compound & case & theory & remark & binding energy against the free atom (positive if bound) [eV] \\
\hline
single Nb adatom on α-cristobalite SiO2(101) with 2.4 OSiMe3 and 2.4 OH per nm² & non-reacted adsorption configuration & r²SCAN+rVV10 & this method missed its lab check; an atom lies within the surface; rests on an intact structure that is metastable against reacting with the surface & 1.02 \\